Calculated properties

Q: What does DFT-PBEsol give for MnAgO2 [Cmcm]?
A: The maximum distance from Ag to its first-shell neighbors is 2.080 Å.

Q: What does DFT-PBEsol give for AgIn2Sn2 [Fmm2]?
A: The maximum distance from Ag to its first-shell neighbors is 3.553 Å.

Q: What does DFT-PBEsol give for AgMo [Cmmm] (uniaxial strain ∥ [001]: -1%)?
A: The maximum distance from Ag to its first-shell neighbors is 2.911 Å and the strain averaged over the two transverse directions is 0.273 %.

Q: What does DFT (LDA) give for SnAgF6 [P-1] ((001) plane strained biaxially by -3%)?
A: The maximum distance from Ag to its first-shell neighbors is 2.075 Å and the ε_zz (z normal to the (001) plane) is 3.160 %.

Q: What does DFT-PBEsol give for Ag2NiSn [Pmn21] (-0.8% biaxial strain in the (010) plane)?
A: The maximum distance from Ag to its first-shell neighbors is 2.947 Å and the ε_zz (z normal to the (010) plane) is 1.226 %.

Q: What does DFT-PBE give for Ag2O3 [Fdd2] (uniaxial strain ∥ [001]: +2.4%)?
A: The maximum distance from Ag to its first-shell neighbors is 2.074 Å and the strain averaged over the two transverse directions is -0.628 %.

Q: What does DFT (r2SCAN) give for Ag3VO4 [C2/c] (-1.5% biaxial strain in the (001) plane) (remark: doubtful: two programs disagree under PBEsol)?
A: The maximum distance from Ag to its first-shell neighbors is 2.421 Å.

Task: estimate the DFT-PBEsol result for Al6AgAuHf4 [C2/m] ((001) plane strained biaxially by +1%).
Answer: maximum distance from Ag to its first-shell neighbors 2.634 Å and ε_zz (z normal to the (001) plane) -0.593 %

Task: estimate the DFT (r2SCAN) result for Ag3InO2 [Cmme] (at 2 GPa).
Answer: maximum distance from Ag to its first-shell neighbors 2.106 Å and volume strain ε_V -5.436 %

Q: What does r2SCAN+D3(BJ) give for AgNS2 [Imm2] (at 2 GPa)?
A: The maximum distance from Ag to its first-shell neighbors is 2.125 Å and the volume strain ε_V is -5.953 %.

Q: What does DFT-PBE give for orthorhombic SnAg3?
A: The maximum distance from Ag to its first-shell neighbors is 3.071 Å.

Q: What does DFT-PBE give for AgNaK4Cl6 [Cmmm]?
A: The maximum distance from Ag to its first-shell neighbors is 2.724 Å.

Q: What does DFT-PBEsol give for Sn2CuAg5 [Pm] (uniaxial strain ∥ [001]: -0.5%)?
A: The maximum distance from Ag to its first-shell neighbors is 3.021 Å.

Task: estimate the DFT-PBE result for AlAgLi2N2 [Pmn2_1] (at 6 GPa).
Answer: maximum distance from Ag to its first-shell neighbors 2.944 Å and volume strain ε_V -5.333 %

Task: estimate the DFT-PBEsol result for Ag2S [Cmcm] ((001) plane strained biaxially by -1.5%).
Answer: maximum distance from Ag to its first-shell neighbors 2.596 Å and ε_zz (z normal to the (001) plane) 2.771 %

Q: What does DFT (r2SCAN) give for Cu4Ag2GaSn [Amm2] (+1% biaxial strain in the (010) plane)?
A: The maximum distance from Ag to its first-shell neighbors is 3.127 Å and the ε_zz (z normal to the (010) plane) is -1.630 %.

Task: estimate the DFT-PBEsol result for CuAgAs2S2 [Pmn2_1].
Answer: maximum distance from Ag to its first-shell neighbors 2.524 Å

Q: What does DFT-PBEsol give for Sn2Cu3Ag3 [Pmm2] ((001) plane strained biaxially by -1%)?
A: The maximum distance from Ag to its first-shell neighbors is 3.038 Å and the ε_zz (z normal to the (001) plane) is 1.495 %.

Q: What does DFT (r2SCAN) give for In3Ag12Au [Pmmm]?
A: The maximum distance from Ag to its first-shell neighbors is 2.995 Å.

Q: What does DFT-PBEsol give for Cu5Ag3O4 [Cm] ((001) plane strained biaxially by -1.5%)?
A: The maximum distance from Ag to its first-shell neighbors is 2.125 Å and the ε_zz (z normal to the (001) plane) is 2.502 %.

Q: What does DFT (r2SCAN) give for AlAg [Cmmm] (at 5 GPa)?
A: The maximum distance from Ag to its first-shell neighbors is 2.858 Å and the volume strain ε_V is -4.540 %.

Task: estimate the DFT-PBE result for monoclinic Ag2Te ((001) plane strained biaxially by +4.5%).
Answer: maximum distance from Ag to its first-shell neighbors 3.595 Å and ε_zz (z normal to the (001) plane) -3.998 %

Task: estimate the DFT-PBEsol result for AuAgHg2 [Pmm2] (-2.25% biaxial strain in the (001) plane).
Answer: maximum distance from Ag to its first-shell neighbors 3.117 Å and ε_zz (z normal to the (001) plane) 3.849 %

Task: estimate the DFT-PBEsol result for CdAg7 [Cmmm] ((010) plane strained biaxially by +1%).
Answer: maximum distance from Ag to its first-shell neighbors 2.940 Å and ε_zz (z normal to the (010) plane) -1.323 %